{"compound": "HfSn2S6", "space_group": "C2/m", "system": "sheet, 1 layer", "method": "PBE+D3(BJ)", "cleavage energy [J/m²]": 0.33}
{"compound": "Ga8TeSe7", "space_group": "P3m1", "system": "neutral Ga vacancy (site 7 of 8), 48-atom cell", "method": "PBE+D3(BJ)", "mean outward shift of the defect site's first shell of neighbours [Å]": -0.623, "largest shift of a host atom [Å]": 1.233}